Computed values

r²SCAN run on LuZrZn2 (space group Fm-3m) finished: cell volume per atom = 19.4 Å³/atom
r²SCAN run on Ba1 Ga4 (space group I4/mmm) finished: solar absorptivity of a planar surface = 38 %, quasi-static Q_LSPR (−ε1/ε2) at 532 nm = 0.03, optical reflectance for 532 nm light = 58 %, light transmittance τv of a layer of thickness 10 nm under daylight illumination = 17 %, polarization-dependent reflectance difference (532 nm) = 2 points
r²SCAN+rVV10 run on Cl2 I1 Rb1 (space group P2_1/c) finished: calculated smallest direct band-gap energy Eg,dir = 2.65 eV
r²SCAN run on La2MgSi2Te2 (space group R-3m) finished: mass density = 5.49 g/cm^3, decomposition energy (negative if stable) = 18 meV/atom, atomisation energy per atom = 4.50 eV/atom, DOS at the Fermi level = 0.25 per eV per atom
GGA-PBE run on Ta2 Ti1 (space group P-3m1) finished: magnetic moment = 0.00 μB/atom
r²SCAN run on Hf1 Mo2 O8 (space group I-4m2) finished: cell volume per atom = 14.0 Å³/atom
GW (G0W0 from r²SCAN) run on pyrite-type MgSe2 (space group Pa-3) finished: calculated bandgap energy = 3.25 eV
r²SCAN run on Li1 P3 Si2 (space group Cc) finished: m*_DOS,e = 0.44 m0, lightest principal electron mass = 0.16 m0, electron effective mass in the heaviest direction = 0.83 m0, energy of the next band above the CBM at the same k-point, relative to the CBM = 1.13 eV, hole density-of-states effective mass = 1.44 m0, smallest principal effective mass of holes = 0.30 m0
HSE run on K2Dy3O(BO3)3 (space group Cm) (remark: 4f levels left out) finished: calculated smallest direct band-gap energy Eg,dir = 5.18 eV
r²SCAN+rVV10 run on Ba1 Pb3 S5 Sn1 (space group R3m) finished: mass density = 6.36 g/cm^3, decomposition energy (negative if stable) = 61 meV/atom, atomisation energy per atom = 3.99 eV/atom
r²SCAN+rVV10 run on glaserite K3Na(SO4)2 finished: calculated smallest direct band-gap energy Eg,dir = 6.53 eV
r²SCAN run on Y2RuSn (space group Fm-3m) finished: cell volume per atom = 23.2 Å³/atom